Calculated properties

1. HT-clinoenstatite MgSiO3, magnesium self-interstitial, at the chemical potential limit most favorable to the defect: r²SCAN with HSE06 band edges (remark: further charges may be stable) formation energy with Fermi level in mid gap 1.57 eV
2. hexagonal LaSiO3F(10-10) surface [P-62c, no. 190], terminated by 2 O over 2 La: r2SCAN meta-GGA surface energy 0.97 J/m²
3. Sc0.25Zr0.75Ir3B4 [P6_3/m, no. 176], substitutionally disordered alloy: r2SCAN meta-GGA volume 10.9 Å³ per atom
4. Nb3VO8 [Cm]: r2SCAN meta-GGA magnetic moment 0.25 μB per atom
5. orthorhombic KHg2(SO3)Cl3 [Cmc2_1, no. 36]: r²SCAN+rVV10 calculated band gap 3.08 eV
6. cubic Rb2PtCl6 [Fm-3m, no. 225], chlorine self-interstitial: r²SCAN+rVV10 with HSE06 band edges zero phonon line (electron capture at charge 0) 1.83 eV, relaxation energy (electron capture at charge 0) 2.04 eV
7. tetragonal Ag2MgGeS4(1 1 2) surface [I-4, no. 82], terminated by S over 2 S, from the bulk band edges: HSE06 hybrid DFT electron affinity 4.63 eV
8. rhombohedral SrCu2Si(10-11) surface [R-3m, no. 166], terminated by half a layer of Sr over Cu: r2SCAN meta-GGA work function 2.76 eV
9. cubic Y2O3, pair made of a substitutional aluminum impurity at the yttrium site and a substitutional fluorine impurity at the oxygen site: HSE06 hybrid DFT transition level above valence band (+2/+1) 0.64 eV, transition level below conduction band (+2/+1) 5.02 eV, transition level above valence band (+1/0) 4.99 eV, transition level below conduction band (+1/0) 0.67 eV, transition level above valence band (0/-1) 5.03 eV, transition level below conduction band (0/-1) 0.63 eV
10. brannerite-type CdV2O6 [C2/m, no. 12], cadmium-on-vanadium antisite, at the chemical potential limit most favorable to the defect: r²SCAN with HSE06 band edges formation energy with Fermi level in mid gap 5.05 eV
11. rhombohedral Bi2ZnZrO6 [R3, no. 146], oxygen monovacancy, 9b (0.1, 0.73, 0.28): DD-RSH-CAM (remark: further charges may be stable) transition level above valence band (+2/0) 3.14 eV, transition level below conduction band (+2/0) 1.71 eV, transition level above valence band (0/-2) 3.61 eV, transition level below conduction band (0/-2) 1.24 eV
12. CuHg2InS4 [Pmn21], Cu vacancy, in the growth that favours it most: r²SCAN with HSE06 band edges formation energy with Fermi level at valence band top (charge +1) 1.74 eV, formation energy with Fermi level at valence band top (charge 0) 1.06 eV, formation energy with Fermi level at valence band top (charge -1) 1.09 eV
13. hexagonal CaP [P-62m, no. 189], substitutional germanium impurity at the phosphorus site, Wyckoff position 4h (1/3, 2/3, 0.2), at the chemical potential limit that most favours the defect: r²SCAN with HSE06 band edges formation energy with Fermi level at valence band top (charge +2) 1.47 eV, formation energy with Fermi level at valence band top (charge +1) 0.96 eV, formation energy with Fermi level at valence band top (charge 0) 1.11 eV, formation energy with Fermi level at valence band top (charge -1) 1.64 eV
14. Sr3AlAs3 [Cmce], La on Sr's site, site 16g at 0.18 0.19 0.87, in the growth that favours it most: r²SCAN+rVV10 with HSE06 band edges (remark: further charges may be stable) formation energy with Fermi level at valence band top (charge +1) -0.55 eV, formation energy with Fermi level at valence band top (charge -1) 2.85 eV
15. cubic ZrO2(2 1 1) surface, terminated by O (out of ZrO2) over ZrO (out of ZrO2) and ZrO2, from the bulk band edges: r2SCAN meta-GGA ionization energy 7.91 eV
16. CuCrO2 [P63/mmc], (11-20) surface, ending in CuCrO2 over CuCrO2: r²SCAN+U calculated gap at face 1.23 eV
17. InSbSe [Pm], F on Se's site, site 1b at 0.08 0.5 0.81: r²SCAN+rVV10 with HSE06 band edges zero phonon line (hole capture at charge -1) 0.70 eV, relaxation energy (hole capture at charge -1) 0.36 eV, mean phonon energy (hole capture at charge -1) 14 meV, lower bound on the Huang Rhys factor (hole capture at charge -1) 25.5, classical barrier to nonradiative capture (hole capture at charge -1) 0.08 eV, emission peak if radiative (hole capture at charge -1) 0.35 eV
18. Bi2RuO6 [C2/m]: r2SCAN meta-GGA volume 13.2 Å³ per atom
19. trigonal SrMg2As2(10-12) surface [P-3m1, no. 164], terminated by half a layer of Sr over Mg, from the bulk band edges: HSE06 hybrid DFT ionization energy 3.65 eV
20. BaP8 [P-1], Se on P's site, site 2i at 0.1 0.38 0.67: r²SCAN with HSE06 band edges unpaired electrons (charge +1) 0.00, unpaired electrons (charge 0) 1, unpaired electrons (charge -1) 0.00
21. tetragonal BiCu2O4(2 1 1) surface [I4_1/a, no. 88], terminated by Cu over O, from the bulk band edges: HSE06 hybrid DFT ionization energy 5.98 eV
22. Nb2GaC MAX phase(10-10) surface [P6_3/mmc, no. 194], terminated by Nb2Ga over Nb2Ga: r2SCAN meta-GGA work function 3.99 eV
23. tetragonal Cd2SnGeP4 [I-4, no. 82], substitutional lithium impurity at the cadmium site, Wyckoff position 2c at (0, 0.5, 0.25): DD-RSH-CAM transition level above valence band (0/-1) 0.03 eV, transition level below conduction band (0/-1) 1.40 eV
24. monoclinic K2Be(SeO4)2·2H2O(1 0 0) surface [P2_1/c, no. 14], terminated by O over O and H, from the bulk band edges: HSE06 hybrid DFT ionization energy 8.37 eV
25. polar orthorhombic HfO2 [Pca2_1, no. 29], pair made of a substitutional magnesium impurity at the hafnium site and a substitutional zirconium impurity at the hafnium site: PBE0 (remark: the host may rearrange around Mg_Hf–Zr_Hf(+1); the host may rearrange around Mg_Hf(+1)) binding energy (positive if they attract) (Mg_Hf(+1) + Zr_Hf(0) → Mg_Hf–Zr_Hf(+1)) 0.48 eV
26. LaAlO3 [R-3c], Mo migration by the interstitial mechanism, rhombohedral, charge +2, unpaired electrons: 4: r2SCAN meta-GGA (remark: If the spin changes on the way, to 2 unpaired electrons, the barrier in r2SCAN could be as low as 0.89 eV; If the spin changes on the way, to 2 unpaired electrons, the barrier in HSE06 could be as low as 0.89 eV; If the spin changes on the way, to 0 unpaired electrons, the barrier in r2SCAN in the smaller cell could be as low as 1.03 eV; In r2SCAN, in the smaller cell, this record's own spin lies at only 1.24 eV at the highest saddle of the path with 0 unpaired electrons) migration barrier (in all three dimensions) 2.16 eV
27. MgCdTe2 [R3m], interstitial H: HSE06 hybrid DFT transition level above valence band (+1/-1) 1.17 eV, transition level below conduction band (+1/-1) 1.05 eV
28. hexagonal La2O3, pair made of a substitutional yttrium impurity at the lanthanum site and an oxygen monovacancy: HSE06 hybrid DFT metastable transition level above valence band (0/-1) 5.08 eV, metastable transition level below conduction band (0/-1) 0.23 eV, metastable transition level above valence band (-1/-2) 5.09 eV, metastable transition level below conduction band (-1/-2) 0.22 eV
29. tetragonal ordered Hf0.5Zr0.5O2(0 0 1) surface [I4_1/a, no. 88], terminated by 2 O over HfZr: r2SCAN meta-GGA surface energy 1.43 J/m²
30. hexagonal ordered InTe0.5Se0.5 [P-6m2, no. 187]: r²SCAN+rVV10 formation energy -0.53 eV per atom
31. cubic Pb2SmAl3O8 [Pn-3m, no. 224], substitutional bismuth impurity at the lead site: r²SCAN with HSE06 band edges (remark: further charges may be stable; The perfect crystal gains by a distortion that a defect or a carrier set off in another calculation, so it is probably unstable at 0 K, and these numbers are for the undistorted form) emission width at 300 K (hole capture at charge 0) 0.71 eV
32. SrCu2O2 [I41/amd], O vacancy: DD-RSH-CAM (remark: further charges may be stable) transition level above valence band (+2/+1) 0.44 eV, transition level below conduction band (+2/+1) 3.75 eV, transition level above valence band (+1/0) 1.42 eV, transition level below conduction band (+1/0) 2.77 eV, transition level above valence band (0/-1) 3.90 eV, transition level below conduction band (0/-1) 0.29 eV